First-principles data

Formula	Space group	Functional	Result
SrCoSi2	Cmcm	r2SCAN meta-GGA	plasma frequency 3.76 eV; rms Fermi velocity 4.87 ×10⁵ m/s; resistivity times mean free path 18.0 ×10⁻¹⁶ Ω m²; lowest plasma frequency 2.82 eV; highest plasma frequency 4.66 eV; resistivity times mean free path along best axis 12.4 ×10⁻¹⁶ Ω m²
SrCa2Mg2	P21/m	r2SCAN meta-GGA	plasma frequency 3.77 eV; rms Fermi velocity 4.85 ×10⁵ m/s; resistivity times mean free path 18.8 ×10⁻¹⁶ Ω m²; lowest plasma frequency 3.48 eV; highest plasma frequency 4.02 eV; resistivity times mean free path along best axis 16.2 ×10⁻¹⁶ Ω m²
Y₄Co₃Ge₈	Pmm2, No. 25	r2SCAN meta-GGA	plasma frequency 3.79 eV; rms Fermi velocity 4.60 ×10⁵ m/s; resistivity times mean free path 16.6 ×10⁻¹⁶ Ω m²; lowest plasma frequency 1.50 eV; highest plasma frequency 4.79 eV; resistivity times mean free path along best axis 10.6 ×10⁻¹⁶ Ω m²
Rh₄Pt₂Sn₂B	I4/mmm, No. 139	r2SCAN meta-GGA	plasma frequency 2.58 eV; rms Fermi velocity 2.48 ×10⁵ m/s; resistivity times mean free path 19.8 ×10⁻¹⁶ Ω m²; lowest plasma frequency 2.32 eV; highest plasma frequency 2.69 eV; resistivity times mean free path along best axis 18.7 ×10⁻¹⁶ Ω m²
Sr₂YIn₃	Cmmm, No. 65	r2SCAN meta-GGA	plasma frequency 3.57 eV; rms Fermi velocity 5.64 ×10⁵ m/s; resistivity times mean free path 23.7 ×10⁻¹⁶ Ω m²; lowest plasma frequency 3.38 eV; highest plasma frequency 3.91 eV; resistivity times mean free path along best axis 21.6 ×10⁻¹⁶ Ω m²
Ti₂FeCo₃	R-3m, No. 166	r2SCAN meta-GGA	plasma frequency 3.51 eV; rms Fermi velocity 2.46 ×10⁵ m/s; resistivity times mean free path 12.2 ×10⁻¹⁶ Ω m²; lowest plasma frequency 3.41 eV; highest plasma frequency 3.56 eV; resistivity times mean free path along best axis 12.0 ×10⁻¹⁶ Ω m²
La₂Ag₁₂Al₅	R-3m, No. 166	r2SCAN meta-GGA	plasma frequency 3.81 eV; rms Fermi velocity 5.04 ×10⁵ m/s; resistivity times mean free path 18.9 ×10⁻¹⁶ Ω m²; lowest plasma frequency 3.50 eV; highest plasma frequency 3.95 eV; resistivity times mean free path along best axis 17.6 ×10⁻¹⁶ Ω m²
Zr₂IrAl	P2₁/m, No. 11	r2SCAN meta-GGA	plasma frequency 2.91 eV; rms Fermi velocity 2.89 ×10⁵ m/s; resistivity times mean free path 18.4 ×10⁻¹⁶ Ω m²; lowest plasma frequency 2.44 eV; highest plasma frequency 3.37 eV; resistivity times mean free path along best axis 14.2 ×10⁻¹⁶ Ω m²
Ta₁₅Ru	Pm-3m, No. 221	r2SCAN meta-GGA	plasma frequency 6.58 eV; rms Fermi velocity 5.17 ×10⁵ m/s; resistivity times mean free path 6.29 ×10⁻¹⁶ Ω m²
Sc₃Pd₂Ga	P4/mmm, No. 123	r2SCAN meta-GGA	plasma frequency 4.94 eV; rms Fermi velocity 5.26 ×10⁵ m/s; resistivity times mean free path 11.4 ×10⁻¹⁶ Ω m²; lowest plasma frequency 4.03 eV; highest plasma frequency 5.34 eV; resistivity times mean free path along best axis 10.0 ×10⁻¹⁶ Ω m²
Au5As	Amm2	r2SCAN meta-GGA	plasma frequency 5.65 eV; rms Fermi velocity 9.39 ×10⁵ m/s; resistivity times mean free path 15.1 ×10⁻¹⁶ Ω m²; lowest plasma frequency 5.31 eV; highest plasma frequency 6.13 eV; resistivity times mean free path along best axis 12.2 ×10⁻¹⁶ Ω m²
La₄Ni₃FeO₁₂	P-1, No. 2	r2SCAN+U	plasma frequency 2.25 eV; rms Fermi velocity 4.56 ×10⁵ m/s; resistivity times mean free path 46.6 ×10⁻¹⁶ Ω m²; lowest plasma frequency 1.71 eV; highest plasma frequency 2.58 eV; resistivity times mean free path along best axis 38.3 ×10⁻¹⁶ Ω m²
CsV₂Br₈	P-1, No. 2	r2SCAN+U+rVV10	plasma frequency 0.40 eV; rms Fermi velocity 0.78 ×10⁵ m/s; resistivity times mean free path 256 ×10⁻¹⁶ Ω m²; lowest plasma frequency 0.27 eV; highest plasma frequency 0.53 eV; resistivity times mean free path along best axis 154 ×10⁻¹⁶ Ω m²
Mg2Au5Al	Pbam	r2SCAN meta-GGA	plasma frequency 6.80 eV; rms Fermi velocity 11.0 ×10⁵ m/s; resistivity times mean free path 12.1 ×10⁻¹⁶ Ω m²; lowest plasma frequency 6.54 eV; highest plasma frequency 7.14 eV; resistivity times mean free path along best axis 11.3 ×10⁻¹⁶ Ω m²
Y3Fe4Ge4	C2/m	r2SCAN meta-GGA	plasma frequency 1.46 eV; rms Fermi velocity 1.77 ×10⁵ m/s; resistivity times mean free path 46.1 ×10⁻¹⁶ Ω m²; lowest plasma frequency 1.15 eV; highest plasma frequency 1.70 eV; resistivity times mean free path along best axis 38.8 ×10⁻¹⁶ Ω m²
Y₂MgRh₄As₃	P-4m2, No. 115	r2SCAN meta-GGA	plasma frequency 3.12 eV; rms Fermi velocity 4.19 ×10⁵ m/s; resistivity times mean free path 22.0 ×10⁻¹⁶ Ω m²; lowest plasma frequency 2.88 eV; highest plasma frequency 3.23 eV; resistivity times mean free path along best axis 20.8 ×10⁻¹⁶ Ω m²